First-principles data

crystal; system; theory; remark; result
clean ruthenium (0001) surface; "tetraisopropoxohafnium adsorbed on a full inhibitor layer of (dimethylamino)trimethylsilane (bound by SiMe3(NMe2) → SiC5H14N* + ½ H2; 1.9 per nm²), 1.57 nm² of surface per supercell"; transition-state theory on r2SCAN+rVV10; "not checked against measurements; with estimated vibrations"; "Arrhenius activation energy of molecular desorption at 250 °C 0.74 eV; log10 of the attempt frequency for molecular desorption in s⁻¹ at 250 °C 19.9; log10 of the molecular desorption rate constant in s⁻¹ at 150 °C 11.0; log10 of the molecular desorption rate constant in s⁻¹ at 250 °C 12.7"
amorphous HfO2 surface bearing 6.7 OH groups per nm²; bis(ethylbenzene)molybdenum adsorbed, 1.19 nm² of surface per supercell; transition-state theory on HSE06-D3(BJ)//r2SCAN+rVV10; "not checked against measurements; crowded by its periodic images; one patch of a glass that a learned potential made"; "Arrhenius activation energy of molecular desorption at 250 °C 1.53 eV; log10 of the molecular desorption rate constant in s⁻¹ at 150 °C -0.5; log10 of the molecular desorption rate constant in s⁻¹ at 250 °C 3.1; log10 of the molecular desorption rate constant in s⁻¹ at 350 °C 5.4; log10 of the molecular desorption rate constant in s⁻¹ at 450 °C 7.1"
Co native oxide surface model: wurtzite CoO(0001), 5.7 OH/nm², all bridging; "MoO2Cl2 adsorbed on a full inhibitor layer of aniline (bound by aniline + OH* → C6H6N* + H2O; 3.6 per nm²), 1.40 nm² of surface per supercell"; transition-state theory on HSE06-D3(BJ)//r2SCAN+rVV10; "not checked against measurements; with estimated vibrations"; "Arrhenius activation energy of molecular desorption at 400 °C 1.90 eV; log10 of the molecular desorption rate constant in s⁻¹ at 250 °C -0.4; log10 of the molecular desorption rate constant in s⁻¹ at 400 °C 3.7; log10 of the molecular desorption rate constant in s⁻¹ at 550 °C 6.3"
bare TiN(100); "MoO2Cl2 adsorbed on a full inhibitor layer of 1,3-diisopropylimidazol-2-ylidene (bound by IiPr → C9H15N2* + ½ H2; 1.7 per nm²), less one molecule per cell,, 1.78 nm² cell"; transition-state theory on optB88-vdW//r2SCAN+rVV10; "not checked against measurements; its electronic state is in doubt; with estimated vibrations"; "Arrhenius activation energy of molecular desorption at 400 °C 4.59 eV; log10 of the molecular desorption rate constant in s⁻¹ at 250 °C -25.1; log10 of the molecular desorption rate constant in s⁻¹ at 400 °C -15.2; log10 of the molecular desorption rate constant in s⁻¹ at 550 °C -9.0"
clean iridium (111) surface; "MoO2Cl2 adsorbed on a full inhibitor layer of aniline (bound by aniline → aniline*; 1.3 per nm²), less one molecule per cell,, 1.59 nm² of surface per supercell"; transition-state theory on optB88-vdW//r2SCAN+rVV10; "not checked against measurements; a better pose may have been missed; with estimated vibrations"; "Arrhenius activation energy of molecular desorption at 400 °C 2.02 eV; log10 of the molecular desorption rate constant in s⁻¹ at 250 °C -1.6; log10 of the molecular desorption rate constant in s⁻¹ at 400 °C 2.8; log10 of the molecular desorption rate constant in s⁻¹ at 550 °C 5.5"
clean tungsten (110) surface; "methoxo(methyl)bis(methylcyclopentadienyl)hafnium adsorbed on a full inhibitor layer of aniline (bound by aniline → C6H6N* + ½ H2; 2.7 per nm²), less one molecule per cell,, 1.48 nm² of surface per supercell"; transition-state theory on optB88-vdW//r2SCAN+rVV10; "not checked against measurements; with estimated vibrations"; "Arrhenius activation energy of molecular desorption at 250 °C 1.17 eV; log10 of the molecular desorption rate constant in s⁻¹ at 150 °C 4.8; log10 of the molecular desorption rate constant in s⁻¹ at 250 °C 7.5; log10 of the molecular desorption rate constant in s⁻¹ at 350 °C 9.3"
hydroxylated monoclinic ZrO2(-111), with 4.5 bridging OH per nm²; (benzene)(1,3-cyclohexadiene)ruthenium adsorbed, 1.33 nm² cell; transition-state theory on r2SCAN+rVV10; not checked against measurements; "Arrhenius activation energy of molecular desorption at 250 °C 0.87 eV; log10 of the attempt frequency for molecular desorption in s⁻¹ at 250 °C 18.1; log10 of the molecular desorption rate constant in s⁻¹ at 150 °C 7.7; log10 of the molecular desorption rate constant in s⁻¹ at 250 °C 9.7; log10 of the molecular desorption rate constant in s⁻¹ at 350 °C 11.0; log10 of the molecular desorption rate constant in s⁻¹ at 450 °C 12.0"
Si0.5Ge0.5(100):OH,H with OH on Si and H on Ge in each dimer, alternating sides along the row; RuO4 adsorbed, 1.22 nm² of surface per supercell; transition-state theory on optB88-vdW//r2SCAN+rVV10; "not checked against measurements; a lower, reacted state exists; an electron probably moves on adsorption; one random arrangement of the alloy"; "Arrhenius activation energy of molecular desorption at 250 °C 0.82 eV; log10 of the molecular desorption rate constant in s⁻¹ at 150 °C 6.1; log10 of the molecular desorption rate constant in s⁻¹ at 250 °C 8.0; log10 of the molecular desorption rate constant in s⁻¹ at 350 °C 9.3; log10 of the molecular desorption rate constant in s⁻¹ at 450 °C 10.2"
amorphous Ta2O5 with 4.7 OH per nm², carrying the product of O-H* + MoOCl4 → O-MoOCl3* + HCl; H2 adsorbed, 1.27 nm² cell; transition-state theory on HSE06-D3(BJ)//r2SCAN+rVV10; "not checked against measurements; one patch of a glass that a learned potential made; the precursor's own reaction is doubtful; the slab has a lower form"; "Arrhenius activation energy of molecular desorption at 250 °C 0.01 eV; log10 of the molecular desorption rate constant in s⁻¹ at 150 °C 12.8; log10 of the molecular desorption rate constant in s⁻¹ at 250 °C 12.8; log10 of the molecular desorption rate constant in s⁻¹ at 350 °C 12.8; log10 of the molecular desorption rate constant in s⁻¹ at 450 °C 12.8"
clean molybdenum (110) surface; "MoCl5 adsorbed on a full inhibitor layer of 1-hexene (bound by BuCHCH2 → BuCHCH2*; 3.3 per nm²), less one molecule per cell,, 1.54 nm² of surface per supercell"; transition-state theory on rev-vdW-DF2//r2SCAN+rVV10; "not checked against measurements; the inhibitors move aside, over an unknown barrier; with estimated vibrations"; "Arrhenius activation energy of molecular desorption at 400 °C 5.84 eV; log10 of the molecular desorption rate constant in s⁻¹ at 250 °C -38.2; log10 of the molecular desorption rate constant in s⁻¹ at 400 °C -25.6; log10 of the molecular desorption rate constant in s⁻¹ at 550 °C -17.7"
clean distorted cubic-phase TaN(100); "MoO2Cl2 adsorbed on a full inhibitor layer of pyridine (bound by pyridine → C5H4N* + ½ H2; 5.2 per nm²), less one molecule per cell,, 1.54 nm² of surface per supercell"; transition-state theory on r2SCAN+rVV10; "not checked against measurements; the ideal slab's distortion is peculiar to this cell; with estimated vibrations"; "Arrhenius activation energy of molecular desorption at 400 °C 3.57 eV; log10 of the attempt frequency for molecular desorption in s⁻¹ at 400 °C 19.8; log10 of the molecular desorption rate constant in s⁻¹ at 250 °C -14.7; log10 of the molecular desorption rate constant in s⁻¹ at 400 °C -7.0; log10 of the molecular desorption rate constant in s⁻¹ at 550 °C -2.1"
amorphous SiO2 with 4.1 OH per nm²; "H2 adsorbed on a full inhibitor layer of butanoic acid (bound by nPrCOOH + OH* → C4H7O2* + H2O; 3.4 per nm²), 1.45 nm² cell"; transition-state theory on HSE06-D3(BJ)//r2SCAN+rVV10; "r2SCAN+rVV10 missed its lab check on layers' densities and losses; one patch of a glass that a learned potential made; the slab has a lower form"; "Arrhenius activation energy of molecular desorption at 250 °C 0.03 eV; log10 of the molecular desorption rate constant in s⁻¹ at 150 °C 12.4; log10 of the molecular desorption rate constant in s⁻¹ at 250 °C 12.5; log10 of the molecular desorption rate constant in s⁻¹ at 350 °C 12.5; log10 of the molecular desorption rate constant in s⁻¹ at 450 °C 12.5"